{"compound": "NpO2(CO3)", "space_group": "Imm2, #44", "method": "HSE06", "sizes of the largest moments within atomic spheres (Np) [μB]": 0.78}
{"compound": "Ca3IrZn3 intermetallic", "space_group": "C2/m, #12", "method": "r2SCAN", "colour CIELAB (L*)": 79, "colour CIELAB (a*)": 1, "colour CIELAB (b*)": 1, "colour CIELAB (C*)": 2}
{"compound": "Ag3TiBr2F6", "space_group": "C2/m, #12", "method": "r2SCAN", "mean Bader charge (Ag) [e]": 0.78, "mean Bader charge (Ti) [e]": 2.54, "mean Bader charge (Br) [e]": -0.31, "mean Bader charge (F) [e]": -0.71}
{"compound": "BaZrF6", "space_group": "Cmme", "method": "r²SCAN+SOC", "valence spin splitting [meV]": 0.00, "valence spin splitting coefficient α [eV Å]": 0.00, "conduction spin splitting [meV]": 0.00, "conduction spin splitting coefficient α [eV Å]": 0.00}
{"compound": "strontium technetium nitride SrTcN3", "space_group": "C2/c, #15", "method": "r²SCAN shifted to the HSE06 gap", "refractive index at long wavelengths": 2.63, "electronic permittivity": 6.92, "refractive index at 589 nm": 2.97, "birefringence at long wavelengths": 0.178, "birefringence at 589 nm": 0.328, "onset of direct absorption at 1 per μm [eV]": 2.61}
{"compound": "CN5S5O3F", "space_group": "P-1, #2", "method": "r²SCAN+rVV10", "field gradient Vzz (C) [×10²¹ V/m²]": -2.48, "field gradient's asymmetry (C)": 0.85, "field gradient Vzz (F) [×10²¹ V/m²]": 23.2, "field gradient's asymmetry (F)": 0.07}
{"compound": "MnCrN2", "space_group": "P63/mmc", "method": "r2SCAN", "states at the Fermi level [per eV per atom]": 0.24}
{"compound": "potassium yttrium manganese telluride K4Y3MnTe8", "space_group": "R-3m, #166", "method": "r²SCAN+rVV10", "magnetisation [T]": 0.086, "spin polarisation at Fermi level [%]": 85}
{"compound": "SrMg2Zn2In2", "space_group": "R-3m", "method": "r2SCAN", "mean Bader basin volume (Sr) [Å³]": 21.6, "mean Bader basin volume (Mg) [Å³]": 8.7, "mean Bader basin volume (Zn) [Å³]": 25.4, "mean Bader basin volume (In) [Å³]": 39.8}
{"compound": "titanium platinum nitride Ti3PtN", "space_group": "Imma, #74", "method": "r2SCAN", "wavelength (dip in reflectance) [nm]": 440, "reflectance (dip in reflectance) [%]": 44}
{"compound": "MoBr3Cl", "space_group": "C2/m, #12", "method": "r²SCAN+U+rVV10", "site moments (Mo) [μB]": 1.95}
{"compound": "LaIn5 intermetallic", "space_group": "Immm, #71", "method": "r2SCAN", "mean Bader charge (La) [e]": 1.26, "mean Bader charge (In) [e]": -0.25}
{"compound": "Zr3Ru2Ag intermetallic", "space_group": "P4/mmm, #123", "method": "r2SCAN", "unscreened plasma energy of free electrons [eV]": 4.00, "least unscreened plasma energy over polarisations [eV]": 2.78, "lowest plasmon [eV]": 12.31, "plasmonic quality −ε1/ε2 at 633 nm": 0.05, "sunlight absorbed by an opaque piece [%]": 43, "daylight through a 10 nm film [%]": 25}
{"compound": "cerium gadolinium arsenide CeGdAs", "space_group": "I4/mmm, #139", "method": "r2SCAN", "volume [Å³/atom]": 24.6}
{"compound": "C6H8CdI2N4", "space_group": "C2/c, #15", "method": "r²SCAN+rVV10", "electrons per atom (filled shells, Cd 4d)": 10, "band centre from the valence band top (filled shells, Cd 4d) [eV]": -7.46, "electrons per atom (filled shells, C 2p)": 2.9, "band centre from the valence band top (filled shells, C 2p) [eV]": -5.07, "electrons per atom (filled shells, N 2p)": 3.4, "band centre from the valence band top (filled shells, N 2p) [eV]": -5.65}
{"compound": "Ag3Zn4 intermetallic", "space_group": "Immm, #71", "method": "r2SCAN", "density [g/cm³]": 9.07}
{"compound": "copper arsenide Cu7As", "space_group": "Fm-3m, #225", "method": "r2SCAN", "mean Bader basin volume (Cu) [Å³]": 11.6, "mean Bader basin volume (As) [Å³]": 15.7}
{"compound": "K3Mg2Cl6F", "space_group": "I4/mmm", "method": "HSE06", "theoretical band gap [eV]": 6.53}
{"compound": "potassium thallium neptunium oxide K2TlNpO5", "space_group": "Immm, #71", "method": "r2SCAN", "field gradient Vzz (Np) [×10²¹ V/m²]": -49.6, "field gradient's asymmetry (Np)": 0.03}
{"compound": "calcium yttrium palladium oxide CaY2PdO6", "space_group": "P21/c, #14", "method": "r2SCAN", "r2SCAN gap without the coupling [eV]": 2.16}
{"compound": "zirconium phosphide ZrP2", "space_group": "Pnma, #62", "method": "r2SCAN", "reflectance (450 nm) [%]": 50, "reflectance (550 nm) [%]": 47, "reflectance (633 nm) [%]": 46, "reflectance (650 nm) [%]": 46}
{"compound": "lanthanum gold silicide LaAu5Si2", "space_group": "Immm, #71", "method": "r2SCAN", "theoretical band gap with spin-orbit coupling [eV]": 0.00}
{"compound": "yttrium molybdenum oxide Y2MoO6", "space_group": "C2/c, #15", "method": "GW (G₀W₀@r²SCAN)", "theoretical least direct gap [eV]": 4.19, "quasiparticle weight at valence top": 0.77, "quasiparticle weight at conduction bottom": 0.78, "theoretical band gap with spin-orbit coupling [eV]": 4.17, "theoretical least direct gap with spin-orbit coupling [eV]": 4.18}
{"compound": "TaWIr2", "space_group": "Pmma", "method": "r2SCAN", "elastic constant (C11) [GPa]": 444, "elastic constant (C12) [GPa]": 221, "elastic constant (C13) [GPa]": 294, "elastic constant (C22) [GPa]": 571, "elastic constant (C23) [GPa]": 203, "elastic constant (C33) [GPa]": 450}